Computed values

cubic vanadium metal(111) slab (space group Im$\bar{3}$m, cubic), 7.7 Å film by hybrid DFT (HSE06) → WF 3.9 eV; vs experiment: V (Im-3m): work function = 4.44 eV (contact potential)